Calculated properties

ωB97M-V//ωB97X-D3(BJ) predicts that the gas-phase dissociation Ta(OEt)2⁺ → Ta(OEt)⁺ + OEt (remark: not checked against measurements; a ground state's spin is unsure; spin-contaminated; a structure keeps a stray imaginary mode) has an energy of dissociation at 0 K of 5.42 eV. ωB97M-V//ωB97X-D3(BJ) gives the gas-phase dissociation GaMe(SMe)⁺ → Ga(SMe) + CH3⁺ (remark: not checked against measurements) an energy of dissociation at 0 K of 4.52 eV. ωB97M-V//ωB97X-D3(BJ) predicts that the gas-phase dissociation RuF(CO)3⁺ → Ru(CO)3 + F⁺ (remark: not checked against measurements) has an energy of dissociation at 0 K of 13.73 eV. ωB97M-V//ωB97X-D3(BJ) gives the gas-phase dissociation FeCp(SiH3)(CO)⁻ → FeCp(CO) + SiH3⁻ (remark: not checked against measurements) an energy of dissociation at 0 K of 2.10 eV. ωB97M-V//ωB97X-D3(BJ) predicts that the gas-phase dissociation guan⁺ (rearranged) → CH3CHNC(N(CH3)2)NCH(CH3)2 + CH3⁺ (parent molecule: the neutral radical of the N,N'-diisopropyl-2-dimethylamidoguanidinato ligand) (remark: not checked against measurements) has an energy of dissociation at 0 K of 5.21 eV. ωB97M-V//ωB97X-D3(BJ) predicts that F⁺ loss from the rearranged gas-phase MoH2F⁺ ion to give MoH2 (remark: not checked against measurements) has an energy of dissociation at 0 K of 14.53 eV. ωB97M-V//ωB97X-D3(BJ) predicts that the gas-phase dissociation ZnEt2(NHMe2)⁺ → ZnEt2 + HNMe2⁺ (remark: not checked against measurements) has an energy of dissociation at 0 K of 1.58 eV. ωB97M-V//ωB97X-D3(BJ) gives gas-phase elimination of atomic fluorine from MoO2FCl⁺ yielding MoO2Cl⁺ (remark: not checked against measurements) an energy of dissociation at 0 K of 3.05 eV. ωB97M-V//ωB97X-D3(BJ) gives the gas-phase dissociation IrMe⁺ → Ir⁺ + CH3 (remark: not checked against measurements; a ground state's spin is unsure) an energy of dissociation at 0 K of 3.41 eV. ωB97M-V//ωB97X-D3(BJ) gives the gas-phase dissociation HfCp(OH)2⁻ → HfCp(OH)⁻ + OH (remark: not checked against measurements) an energy of dissociation at 0 K of 5.31 eV. ωB97M-V//ωB97X-D3(BJ) gives the gas-phase unimolecular decomposition of the HCOOH cation to the HCO cation and neutral OH (parent molecule: formic acid) (remark: not checked against measurements) an energy of dissociation at 0 K of 1.70 eV. ωB97M-V//ωB97X-D3(BJ) gives the dissociation of gaseous Fe(CO)3(NH3)⁻ into Fe(CO)3⁻ and NH3 (remark: not checked against measurements; spin-contaminated; a ground state's spin is unsure) an energy of dissociation at 0 K of 0.29 eV. ωB97M-V//ωB97X-D3(BJ) predicts that the gas-phase dissociation CH3CF2CH3⁺ → CH3CFCH3 + F⁺ (parent molecule: 2,2-difluoropropane) (remark: not checked against measurements) has an energy of dissociation at 0 K of 11.59 eV. ωB97M-V//ωB97X-D3(BJ) gives SH⁺ formation by elimination of neutral PH2 from gas-phase PH2(SH)⁺ (remark: not checked against measurements) an energy of dissociation at 0 K of 4.16 eV. ωB97M-V//ωB97X-D3(BJ) gives the gas-phase dissociation MeOCH2CH2OMe⁺ → CH3OCHCH2OCH3 + H⁺ (parent molecule: 1,2-dimethoxyethane) (remark: not checked against measurements) an energy of dissociation at 0 K of 8.54 eV. ωB97M-V//ωB97X-D3(BJ) predicts that the breakup of the free negative ion CH2Br⁻ into CH2 and Br⁻ fragments (remark: not checked against measurements) has an energy of dissociation at 0 K of 1.02 eV.